DFT results

Q: What does DFT-r2SCAN give for CrCoSi (space group Pnma)?
A: The net magnetization is 0.00 μ_B/atom.

Q: What does DFT-r2SCAN give for CaAgSe₂ (space group C2/m)?
A: The net magnetization is 0.00 μ_B/atom.

Q: What does r2SCAN+rVV10 give for Cu₂Hg₂O₅ (space group P1)?
A: The cell volume per atom is 12.1 A^3/atom.

Task: estimate the DFT-r2SCAN result for PtGaAlO₅ (space group P2/m).
Answer: cell volume per atom 10.8 A^3/atom

Q: What does DFT-r2SCAN give for Ti₃Mn₃C (space group Fd3̄m)?
A: The modulus of rigidity (G) is 102 GPa and the elastic modulus is 222 GPa.

Task: estimate the DFT-r2SCAN result for Nb2MoO6 (space group P42nm).
Answer: formation enthalpy -2.55 eV/atom

Q: What does DFT-r2SCAN give for MnFe₃PtB₄ (space group P4₂mc)?
A: The degree of spin polarisation of a current flowing in the best direction is 12 %, the maximal altermagnetic spin-splitting energy is 0.54 eV, the average altermagnetic spin splitting is 0.161 eV and the altermagnetic (AM) stabilisation energy ΔE = min(E_non-AM) − min(E_AM) is 7.2 meV per magnetic atom.

Task: estimate the DFT-HSE06 result for Co₃AuO₆ (space group P2/m).
Answer: formation enthalpy -0.89 eV/atom

Q: What does r2SCAN+U give for Cu₃FeRh₄O₉ (space group R3m)?
A: The calculated minimum vertical gap between the valence and conduction bands is 1.03 eV.

Q: What does r2SCAN+U give for Cu₂Co₃O₄ (space group I4̄2m)?
A: The mass per unit volume is 5.59 g/cm^3 and the decomposition energy ΔE_d (compound minus competing phases) is 125 meV/atom.

Task: estimate the r2SCAN+rVV10 result for Sc₂TiSnO₆ (space group P1̄).
Answer: formation enthalpy -3.24 eV/atom

Task: estimate the DFT-r2SCAN result for Mg₆As (space group Pm).
Answer: formation enthalpy -0.23 eV/atom